Simulation summary

1. indium gallium zinc oxide (R3m, rhombohedral), Co atom occupying a Zn lattice site (Co_Zn): DD-RSH-CAM dNN(Co–O) at q = +3 1.79 Å, Δr(Co) from the lattice site, q = +3 0.01 Å, dNN(Co–O) at q = +2 1.83 Å, Δr(Co) from the lattice site, q = +2 0.15 Å, dNN(Co–O) at q = +1 1.86 Å, Δr(Co) from the lattice site, q = +1 0.10 Å
2. α-alumina (R-3c, rhombohedral), Co atom occupying an Al lattice site (Co_Al): DFT-r2SCAN dNN(Co–O) at q = -2 2.04 Å, Δr(Co) from the lattice site, q = -2 0.06 Å
3. magnesium aluminate spinel, Co atom occupying an Al lattice site (Co_Al): DD-RSH-CAM (remark: this charge state isn't settled) dNN(Co–O) at q = +2 1.86 Å, Δr(Co) from the lattice site, q = +2 0.19 Å, dNN(Co–O) at q = 0 1.97 Å, Δr(Co) from the lattice site, q = 0 0.00 Å, dNN(Co–O) at q = -1 2.08 Å, Δr(Co) from the lattice site, q = -1 0.00 Å
4. tetragonal lead titanate (P4mm, tetragonal), Co interstitial (Co_i): DFT-HSE06 dNN(Co–O) at q = +3 1.80 Å, dNN(Co–O) at q = +2 1.83 Å, dNN(Co–O) at q = +1 1.91 Å
5. monoclinic zirconia, Co interstitial (Co_i): DD-RSH-CAM dNN(Co–O) at q = +4 1.75 Å, dNN(Co–O) at q = +3 1.82 Å, dNN(Co–O) at q = +2 1.93 Å, dNN(Co–O) at q = +1 1.98 Å, dNN(Co–O) at q = 0 1.95 Å, dNN(Co–O) at q = -1 1.99 Å
6. hafnium oxide (Pca21, orthorhombic), Co interstitial (Co_i): DFT-r2SCAN (remark: this charge state isn't settled) dNN(Co–O) at q = +5 1.82 Å, dNN(Co–O) at q = +4 1.83 Å, dNN(Co–O) at q = +2 1.86 Å
7. alpha-tin monoxide, Co atom occupying a Sn lattice site (Co_Sn): DD-RSH-CAM dNN(Co–O) at q = 0 2.02 Å, Δr(Co) from the lattice site, q = 0 0.53 Å
8. Si2ON2 (Cmc21), Co on Si's site: DD-RSH-CAM dNN(Co–O) at q = 0 1.75 Å, Δr(Co) from the lattice site, q = 0 0.22 Å, dNN(Co–O) at q = -1 1.78 Å, Δr(Co) from the lattice site, q = -1 0.11 Å, dNN(Co–O) at q = -2 1.86 Å, Δr(Co) from the lattice site, q = -2 0.14 Å